Calculated properties

| Formula | Space group | Case | lab value | Method | Remark | E_vac − EF [eV] |
|---|---|---|---|---|---|---|
| Mn(001) surface | No. 63 | thickness t = 13.1 Å | Mn (I-43m): work function = 3.89 eV | DFT-PBEsol | doubtful | 4.94 |
| Th2Pd2In | P4/mbm | (100) surface, 7.8 Å film | - | DFT-HSE06 | - | 3.24 |